DFT-r2SCAN predicts that ZnHf2O5 (Cmcm, no. 63) has a formation enthalpy of -3.3 eV/atom. DFT-HSE06 predicts that CaZrN2 (Imma, no. 74) has a formation enthalpy of -1.5 eV/atom. DFT-HSE06 gives HfIrRhSn (I-4m2, no. 119) a formation enthalpy of -0.9 eV/atom. MACE-MPA-0 (machine-learned potential) gives RhNi4 (I4/m, no. 87) a formation enthalpy of 0.0 eV/atom. PET-OMat-S (machine-learned potential) predicts that Ba2CdAs2 (Ibam) has a formation enthalpy of -0.9 eV/atom. DFT-r2SCAN predicts that ordered In0.5Ga0.5BAs2 (P1, no. 1) has a formation enthalpy of -0.1 eV/atom. DFT-PBEsol gives BaScCuTe2Se (Cmc21, no. 36) a formation enthalpy of -1.3 eV/atom. PET-OMat-S (machine-learned potential) gives RuNiGeSi (P21, no. 4) a formation enthalpy of -0.4 eV/atom. As measured, TiAl (P4/mmm) has a formation enthalpy of -72.4 kJ/mol (from fcc Al and alpha-Ti). DFT-PBEsol predicts that titanium aluminide (Pmma, no. 51) has a formation enthalpy of -0.3 eV/atom. DFT-r2SCAN predicts that In3Ga2AlN3As3 (Cm, no. 8) has a formation enthalpy of -0.3 eV/atom. DFT-PBEsol predicts that Sc3Fe2RuSi3 (Amm2, no. 38) has a formation enthalpy of -0.8 eV/atom. r2SCAN-L gives Sc8Sn3GeSe4 (R-3m) (remark: doubtful: it includes the strain energy of another functional's geometry) a formation enthalpy of -1.2 eV/atom.